DFT results

| formula | case | method | remark | energy change on filling the oxygen vacancy from ½F2 (charge 0 before and +1 after, Fermi level at the conduction band edge, negative if favourable) [eV] | energy change on filling the oxygen vacancy from ½F2 (charge +2 before and +1 after, Fermi level at the conduction band edge, negative if favourable) [eV] |
|---|---|---|---|---|---|
| F on O's site in amorphous InGaZnO4 | at an O site originally bonded to Zn at 1.92 Å, Zn at 1.95 Å, In at 2.09 Å, Zn at 2.22 Å | HSE06 | a learned potential made the glass; not checked against measurements; one site in one model | -4.40 | -4.81 |